With r²SCAN, we obtain for the H-decorated V_O near the interface of HfO2/SiO2/Si(001) (0.1 Å into the amorphous SiO2 from interface 1, the upper (001) face of Si against SiO2) (remark: one site in one model; not checked against measurements) a defect binding energy (positive if binding is favorable) relative to H_i placed 6.5 Å inside the Si, with the Fermi energy at the VBM of Si of 0.74 eV, a hydrogen binding energy relative to its interstitial position 6.5 Å into the silicon (Fermi energy at the centre of the Si band gap, positive if favourable) of 0.74 eV and an energy cost of moving the bound H to an interstitial site 6.5 Å into the Si when the Fermi level lies at the Si conduction band minimum (CBM) of 0.70 eV.